Computed values

crystal; space group; functional; remark; mixing energy relative to Ga4PSb3 and In4PSb3 in the Amm2 structure [meV per atom]
In2Ga2PSb3; Amm2; PBE+D3(BJ); doubtful: it includes the strain energy of another functional's geometry; 14.04